Calculated properties

Q: What does LDA (VWN) give for SnSSe (P3m1) (ordered P3m1 structure with 40% unlike-atom pairs) (remark: doubtful: it includes the strain energy of another functional's geometry)?
A: The configurational energy relative to the ordered P3m1 structure containing 20% unlike pairs is 1.468 meV per atom.

Q: What does PW91 give for Co2Pd (Immm) (biaxial ε∥ = +3%, (001) plane)?
A: The calculated band gap is 0.00 eV.